* CdIn2GeN4 [Pmn2_1]: DFT-HSE06 theoretical direct gap E_g^dir 1.44 eV, theoretical band gap in the presence of spin-orbit coupling 1.44 eV